Calculated properties

rev-vdW-DF2 run on Hf(CH3)2* + H* -> Hf(CH3)* + CH4* on Hf/N-terminated HfN (100) (remark: this method puts whole depositions too far uphill) finished: reaction energy relative to isolated adsorbed species, without coadsorbate interactions = 1.09 eV